* *COOH → *CO2 + *H on the Co/Si-terminated CoSi(100) facet: optB88-vdW//rev-vdW-DF2 (remark: not checked against measurements) reaction energy (each species adsorbed separately) 0.18 eV
* the Σ75 (7-51)[11-2] symmetric tilt grain boundary in diamond-cubic Ge: r2SCAN meta-GGA (remark: from thin grains and few k-points, so it can be tenths of an eV off) highest occupied level relative to the bulk valence band maximum -0.11 eV, lowest empty level relative to the bulk conduction band minimum -0.12 eV
* CH3NHC* → CH2NHC* + H* on Ir(111): harmonic transition-state theory on rev-vdW-DF2 (remark: this method missed its lab check on barriers) log10 of the forward rate constant in s⁻¹ (200 °C) 2.4, log10 of the forward rate constant in s⁻¹ (300 °C) 4.0, log10 of the forward rate constant in s⁻¹ (400 °C) 5.1, log10 of the backward rate constant in s⁻¹ (300 °C, per site at unit coverages) 8.2
* amorphous HfO2 surface with an OH density of 6.7 nm⁻², reaction Hf(MeCp)2Me(OMe) → Hf(MeCp)2(OMe)* + Me* (Hf(MeCp)2Me(OMe) = methoxo(methyl)bis(methylcyclopentadienyl)hafnium), 1.19 nm² cell: ωB97M-V//r2SCAN+rVV10 (remark: r2SCAN+rVV10 missed its lab check on barriers; a lower path may exist; one patch of a glass that a learned potential made; other bonds change too) activation barrier (from the adsorbed state) 1.71 eV, transition-state energy (relative to the separated reactants) 0.05 eV
* amorphous-phase InGaZnO4, O atom (bonded to 1 In and 3 Zn; 2.42 Å from the defect) at an O vacancy (charge +2; the missing O was bonded to 2 Ga and 1 Zn; nearest metals Ga at 1.6 Å, Zn at 1.9 Å, Zn at 2.5 Å, Ga at 2.8 Å and Zn at 3.1 Å): r2SCAN meta-GGA (remark: not checked against measurements; a learned potential made the glass; includes a lasting rearrangement of the glass; without the cell's charged background, about 0.2 eV higher per unit of positive charge; with the core hole its sign may differ) initial-state O 1s binding-energy shift (relative to its element's mean in the defect-free film) 0.18 eV, initial-state O 1s binding-energy shift (relative to the same atom without the defect) 0.50 eV
* alpha-quartz SiO2 (P3221), C on Si's site next to interstitial O, charge 0: r2SCAN meta-GGA Bader charge of O (one atom 3.9 Å from the defect's centre) -1.62 e
* amorphous indium gallium zinc oxide with an atomic ratio of In:Ga:Zn = 5:1:6, In atom (bonded to 4 O; 3.88 Å from the defect) at an O vacancy holding one H (charge +1; as H on metal; the missing O was bonded to 1 In, 1 Ga and 1 Zn; nearest metals Ga at 1.8 Å, Zn at 2.0 Å, In at 2.5 Å, Zn at 3.3 Å and In at 3.8 Å): r2SCAN meta-GGA (remark: not checked against measurements; a learned potential made the glass; without the cell's charged background, about 0.2 eV higher per unit of positive charge; with the core hole its sign may differ) initial-state In 1s binding-energy shift (relative to its element's mean in the defect-free film) -0.11 eV, initial-state In 1s binding-energy shift (relative to the same atom without the defect) -0.14 eV
* gas-phase dissociative electron attachment e⁻ + InH2Me → InHMe⁻ + H: r2SCAN-D4//ωB97X-D3(BJ) (remark: not checked against measurements) thermochemical threshold energy at 0 K 1.70 eV
* Al(CH3)ClI* on γ-TiAl(110) with Al termination: detailed balance with unit sticking on r2SCAN+rVV10//rev-vdW-DF2 (remark: the same calculation in rev-vdW-DF2 missed its lab check on binding energies; some starts fell apart, so it may be short-lived; the slab's lower magnetic state isn't used) log10 of the desorption rate constant in s⁻¹ (200 °C) -2.4, log10 of the desorption rate constant in s⁻¹ (300 °C) 1.1, log10 of the desorption rate constant in s⁻¹ (400 °C) 3.5
* the gas-phase ion-pair formation e⁻ + ZnMe2(SMe2) → ZnMe(SMe2)⁺ + CH3⁻ + e⁻: ωB97M-V//ωB97X-D3(BJ) (remark: not checked against measurements) thermochemical threshold energy at 0 K 8.10 eV
* bulk SiGe (F-43m) in which 3.12% of the germanium sites are occupied by antimony (impurity density 7.3×10²⁰ cm⁻³), ordered alloy, periodic array of neutral dopants, at the undoped r2SCAN lattice, no spin-orbit coupling: TASK on r2SCAN geometries (remark: the same calculation in HSE06 missed its lab check) Fermi level above the valence band edge 1.304 eV, optical effective mass of the electrons 0.351 m_e, unscreened plasma energy 1.70 eV
* beta-Ga2O3, Zn_Ga center, tetrahedral Ga site, charge -1, no free-carrier scattering, 1e20 defects/cm³: r2SCAN + T-matrix and Boltzmann transport (remark: this method missed its lab check on dopants that give free carriers; the defect's scattering is probably a little low) mean phonon-defect scattering rate (1.5 THz) 0.37 ns⁻¹, mean phonon-defect scattering rate (2 THz) 1.5 ns⁻¹, mean phonon-defect scattering rate (3 THz) 8.4 ns⁻¹, mean phonon-defect scattering rate (4 THz) 25 ns⁻¹, mean phonon-defect scattering rate (6 THz) 48 ns⁻¹
* Er-doped wurtzite GaN with Er on 41.7% of cation sites, stress-free, one quasi-random Ga28Er20N48 cell, uniform polarization reversal through the layered hexagonal structure: DFT-LDA (remark: the same calculation in r2SCAN+rVV10 missed its lab check; real films switch at far lower fields) intrinsic coercive field from the path's steepest slope (forward) 16.6 MV/cm, intrinsic coercive field from the path's steepest slope (backward) 18.8 MV/cm
* amorphous Al2O3 surface with an OH density of 7.2 nm⁻², reaction [C6H6N]* + WF6 → F* + [C6H6N]WF5 at a full inhibitor layer of aniline (bound by aniline + OH* → C6H6N* + H2O; 4.5 per nm²), 1.11 nm² cell, gas at 10 Pa: transition-state theory on rev-vdW-DF2//r2SCAN+rVV10 (remark: not checked against measurements; from a constrained structure, not a true saddle; one patch of a glass that a learned potential made; the slab has a lower form; the top may be a constrained point on the way into the layer; with estimated vibrations) log10 of the net rate per site in s⁻¹, ignoring competing reactions (250 °C) -17.5, log10 of the net rate per site in s⁻¹, ignoring competing reactions (400 °C) -13.8, log10 of the net rate per site in s⁻¹, ignoring competing reactions (550 °C) -11.3
* van der Waals stack of 3 MoSe2 monolayers in AbA/BcB/AbA registry, sites lettered from the bottom, anions in capitals: r2SCAN+rVV10 spacing between the facing atomic planes of layers 1 and 2 (from the bottom) 3.248 Å, spacing between the facing atomic planes of layers 2 and 3 (from the bottom) 3.248 Å
* β-Si3N4 (P63/m), Rh_i center, net spin 2 μB at charge +1 and 1 μB at charge 0: HSE06 hybrid DFT (remark: such energies were too low in their lab check) vertical emission energy if radiative (electron capture at charge +1) 1.83 eV, vertical photoionization energy (electron release from charge 0) 3.48 eV, vertical emission energy if radiative (hole capture at charge 0) 2.29 eV, vertical photoionization energy (hole release from charge +1) 3.94 eV
* hydroxylated monoclinic ZrO2(-111), with 4.5 bridging OH per nm², carrying the product of MoCl5 → MoCl4* + Cl*, H2 adsorbed, 1.33 nm² cell: rev-vdW-DF2//r2SCAN+rVV10 (remark: not checked against measurements; the precursor's own reaction is doubtful; the reference surface relaxed to a lower form) molecular adsorption energy (negative if bound) -0.12 eV
* an O vacancy with added Cl near the interface of orthorhombic Hf0.5Zr0.5O2(100) on amorphous SiO2, 0.3 Å into the orthorhombic Hf0.5Zr0.5O2 from interface 1: HISS (remark: one site in one model; not checked against measurements) binding energy (positive if bound) relative to a free Cl atom (Fermi level at the VBM of orthorhombic Hf0.5Zr0.5O2) 1.50 eV
* sinoite (Si2ON2), Ce_Si center: r2SCAN with HSE06 band edges (remark: less sure for a partly filled d or f shell; a charge may not be stable; the host's gap may be too narrow; not checked against measurements) transition level above valence band (-1/-2) 6.14 eV, transition level below conduction band (-1/-2) 0.47 eV
* HI* dissociation to H* and I* on the W(110) surface: rev-vdW-DF2 (remark: the saddle is mainly another motion than the bond's breaking) I-H distance in the transition state (breaking bond) 1.75 Å, magnitude of the transition state's imaginary frequency (rigid slab) 148 cm-1, net Bader charge on the adsorbate in the transition state -0.07 e, zero-point correction to the forward barrier -0.03 eV
* amorphous Ga-Zn-O with Ga:Zn = 2:1, Zn atom (neighbours O at 1.90, 1.95 and 2.04 Å; H at 1.79 Å; nearest metal Zn at 2.80 Å; 1.79 Å from the defect) at interstitial H (charge 0; as H on metal; nearest metals Zn at 1.7 Å, Zn at 1.8 Å, Zn at 2.1 Å, Ga at 3.3 Å and Ga at 3.5 Å): LAK on r2SCAN geometries (remark: a learned potential made the glass; the isotropic part lacks core polarization; this form is never the stable one in HSE06) isotropic ⁶⁷Zn hyperfine coupling -21.9 MHz, principal ⁶⁷Zn hyperfine value (smallest in size) -11.4 MHz, principal ⁶⁷Zn hyperfine value (middle in size) -26.5 MHz, principal ⁶⁷Zn hyperfine value (largest in size) -27.7 MHz
* amorphous indium gallium zinc oxide with an atomic ratio of In:Ga:Zn = 4:2:3, O atom (neighbours Zn at 2.04 Å (which has 4 O), In at 2.17 Å (5 O), In at 2.24 Å (5 O), In at 2.26 Å (5 O); 2.33 Å from the defect) at interstitial H (charge 0; as H on metal; nearest metals In at 2.0 Å, In at 2.2 Å, Ga at 2.3 Å, In at 2.5 Å and In at 3.3 Å): LAK on r2SCAN geometries (remark: a learned potential made the glass; this form is never the stable one in HSE06) isotropic ¹⁷O hyperfine coupling -34.0 MHz, principal ¹⁷O hyperfine value (smallest in size) -17.0 MHz, principal ¹⁷O hyperfine value (middle in size) -17.5 MHz, principal ¹⁷O hyperfine value (largest in size) -67.5 MHz
* Br atom loss on electron ionization of gaseous AsOBr3 leaving a rearranged AsOBr2⁺ cation and 2 free electrons: ωB97M-V//ωB97X-D3(BJ) (remark: not checked against measurements) thermochemical threshold energy at 0 K 10.99 eV
* amorphous indium gallium zinc oxide with an atomic ratio of In:Ga:Zn = 2:1:2, O atom (bonded to 2 In and 2 Zn; 3.85 Å from the defect) at an O vacancy (charge +2; the missing O was bonded to 2 In, 1 Ga and 1 Zn; nearest metals Zn at 1.9 Å, Ga at 2.0 Å, In at 2.4 Å, In at 2.6 Å and Ga at 3.3 Å): r2SCAN meta-GGA (remark: such values missed their lab check; a learned potential made the glass) quadrupole coupling C_Q of ¹⁷O 2.92 MHz, field-gradient asymmetry η 0.08
* AlB2-type ScB2: DFT (PBEsol) (remark: not checked against measurements) electron-phonon coupling constant λ 0.297, transport electron-phonon coupling constant λ_tr (along a) 0.337, transport electron-phonon coupling constant λ_tr (along c) 0.344, logarithmic average phonon energy ω_log 54.6 meV
* [SiO2(OH)2]²⁻(aq) + C6H8O7(aq) ⇌ [Si(C6H5O7)(OH)3]²⁻(aq) + H2O, ligand, in any protonation state: citrate: ωB97M-V/SMD//B3LYP-D4 with 12 explicit outer waters plus a DLPNO-CCSD(T) correction found without them (remark: not checked against measurements, and ωB97M-V/SMD's mean absolute error on binding constants is 1.8 log units) log10 of the equilibrium constant at 25 °C 13.7
* Cl/Al(100) with 18.9 Cl atoms nm⁻² adsorbed on the originally clean surface, 1.27 nm² cell: RPBE//r2SCAN+rVV10 (remark: a rebuilt layer, which a real surface needn't reach; r2SCAN+rVV10 missed its lab check on level shifts) work function 5.31 eV, change in work function from the unmodified surface 1.07 eV
* B in place of one Si atom 0.4 Å below the Sc-terminated ScSi(010) surface, axes c < a < b: rev-vdW-DF2 (remark: this method missed its lab check on pure metals; run without spin, though it may be magnetic) substitution energy (B taken from gaseous BH3 minus 3/2 H2, Si returned to solid Si) -0.16 eV
* gaseous IrH(PF3)3, name: hydridotris(trifluorophosphine)iridium: ωB97M-V without VV10//ωB97X-D3(BJ) dipole moment 0.34 D
* reaction CF2BrCF2Br(g) + e⁻ → CF2Br⁺(g) + CF2Br⁻(g) + e⁻, parent molecule: 1,2-dibromotetrafluoroethane: PBE0-D3(BJ)//ωB97X-D3(BJ) (remark: not checked against measurements) thermochemical threshold energy at 0 K 9.84 eV
* Pd segregant at the N-terminated Cu(111)/WC-type TaN(0001) coincidence interface, substituting for Cu 2.9 Å from the interface plane, one solute atom per 0.66 nm², matched at 4:3 surface cells, rotated by 30°, TaN strained by -0.6% and -0.6%: r2SCAN meta-GGA (remark: not checked against measurements; an idealized interface, with no sites tried inside the TaN) segregation energy from a substitutional site in bulk Cu (negative if bound) 0.08 eV
* (210)-cut slab of B1-MgO (Fm-3m) with 16 cationic layers and vacuum on both sides, 2×1 cell, with 4 H2O taken up on each face per 39 Å² cell: r2SCAN+rVV10 (remark: not checked against measurements) spacing between cation layers 1 and 2 (counted from the surface, mean of both faces) 0.911 Å, spacing between cation layers 2 and 3 (counted from the surface, mean of both faces) 0.979 Å, spacing between cation layers 3 and 4 (counted from the surface, mean of both faces) 0.921 Å, spacing between cation layers 4 and 5 (counted from the surface, mean of both faces) 0.938 Å, spacing between cation layers 5 and 6 (counted from the surface, mean of both faces) 0.933 Å, spacing between cation layers 6 and 7 (counted from the surface, mean of both faces) 0.940 Å